Computed values

When atomic H on the Mo/Si-terminated tetragonal MoSi2(110) surface (lowest-energy site at a coverage of 1.9 H/nm²) is calculated with rev-vdW-DF2, the frozen-host frequency of the lowest-lying of the three vibrational modes of the hydrogen atom is 235 cm⁻¹, the middle of the three vibrational frequencies of H (host atoms fixed) is 325 cm⁻¹ and the ν_max(H) (highest of 3 modes, fixed host) is 1662 cm⁻¹.
We ran rev-vdW-DF2 on Cu(100) with H at the transition state for inward diffusion (weakest-bound H_ads of 9 per cell (15.4 atoms nm⁻²), between its minimum-energy sites on the surface and in the first 2.15 Å below, coadsorbates staying on the surface) (remark: rough, as the saddle is mainly a motion of other atoms; the saddle leads to a state with another adatom moved) and found that its ν⊥(H) (lower of two modes perpendicular to the path, fixed host) is 844 cm⁻¹ and its vibrational wavenumber of H in the frozen host (upper of two modes normal to the path) is 1048 cm⁻¹.